First-principles data

NbReO6 [P-1], (110) surface
functional: r2SCAN+rVV10
depth of the valence band maximum below the vacuum level in semilocal DFT: 8.55 eV
χ (semilocal DFT): 7.05 eV

Co₃Si [#63], (010) face
functional: DFT (r2SCAN)
work function Φ: 4.66 eV

Zn₃In₆P₈ [#119], (112) face
functional: r2SCAN+rVV10
surface energy γ: 0.84 J/m²

GdBi17Te17Se18S [Cm]
functional: r2SCAN+rVV10
theoretical E_gap: 0.51 eV

MgNiIr₅CdB₂ [#10]
functional: DFT (r2SCAN)
shear modulus μ: 91 GPa
Young's modulus (Y): 242 GPa

Ag3Mg2SbO6 [C2/m]
functional: r2SCANh
theoretical E_gap: 2.23 eV

Mg3Al2N4 [P63/mmc]
functional: hybrid DFT (HSE06)
magnetic moment: 0.00 μB/atom

CaAl₂SiC₃ [#186]
functional: DD-r2SCANH
theoretical E_gap: 1.81 eV

MgHgAl [#164], (0001) face
functional: DFT (r2SCAN)
surface energy γ: 0.42 J/m²

NiIr2Zn2Ge2 [P4/mmm]
functional: DFT (r2SCAN)
bulk modulus B: 172 GPa

Co2O(PO4) [I41/amd]
functional: DFT (r2SCAN)
crystallographic density Dx: 4.43 g/cm^3
formation energy with respect to competing phases: 27 meV/atom
cohesive energy Ec: 5.13 eV/atom
total DOS at the Fermi energy: 0.15 per eV per atom

KBi₂ [#129]
functional: r2SCAN+rVV10
magnetic moment: 0.00 μB/atom

Zn3B7As2N7 [P3]
functional: DFT (r2SCAN)
crystallographic density Dx: 2.34 g/cm^3
formation energy with respect to competing phases: 93 meV/atom
cohesive energy Ec: 5.56 eV/atom

Co₂SiP [#11], (011) face, no spin
functional: DFT (r2SCAN)
surface energy γ: 1.95 J/m²

antifluorite potassium oxide, gap: G0W0
functional: the Bethe-Salpeter equation (on r2SCAN's bands)
Eb^BSE (lowest singlet exciton): 0.774 eV
splitting between the lowest singlet and the lowest bright exciton: 0.000 meV
energy of the first non-dark singlet exciton relative to the lowest singlet: 0.000 meV
total oscillator strength f_tot of the first bright exciton: 3.17 per nm³
oscillator strength f of the lowest-energy bright exciton, maximized over light polarization: 3.2 per nm³

SiO₂ (silica) [#230]
functional: DFT (r2SCAN)
shear modulus μ: 30 GPa
Young's modulus (Y): 80 GPa
measured: SiO2 (amorphous): Young's modulus 76 GPa (293 K); SiO2 (amorphous, vitreous): shear modulus 31 GPa (298 K)